Calculated properties

compound	theory	remark	reaction energy (each species adsorbed separately) [eV]
surface reaction Ta(CH3)2(NH2)Cl2* → Ta(CH3)(NH2)Cl2* + CH3* on the N termination of ε-phase TaN(10-11)	RPBE//rev-vdW-DF2	this method puts whole depositions too far uphill; a bond is so stretched that an adsorbate may be little more than its pieces	-1.02